DFT results

| Crystal | System | Functional | Remark | Core-level O 1s binding energy (from the vacuum level of the adsorbate-free surface, calibrated to one measured line) [eV] | Core-level O 1s binding-energy shift (relative to the substrate's own line) [eV] |
|---|---|---|---|---|---|
| hydroxylated monoclinic (-111) HfO2 with surface densities of 2.3 × 10¹⁴ cm⁻² terminal OH, 2.3 × 10¹⁴ cm⁻² bridging OH and 2.3 × 10¹⁴ cm⁻² H2O | surface O atom (bonded to 2 H and Hf; donating an H bond to O; 0.3 Å below the adsorbate-free surface's top heavy atom) beside reacted HBr (split into Br (on Hf) and H (on O)), 0.76 nm⁻² coverage | PBEsol ΔSCF on r2SCAN+rVV10 geometries | its lab check passed, but had no case like this; other products may be lower | 538.29 | 3.40 |